DFT results

When an O vacancy with added F near the interface of SiO2 on the polar faces of 4H-SiC (0.9 Å into a-SiO₂ from interface 1, SiO₂/4H-SiC(0001) (Si face)) is calculated with TASK (remark: one site in one model; the passivant doesn't stay bonded at the defect; the same calculation in HSE06 missed its lab check), the +1/-1 CTL referenced to the 4H-SiC VBM is 2.66 eV and the 0/-1 CTL referenced to the 4H-SiC VBM is 2.77 eV.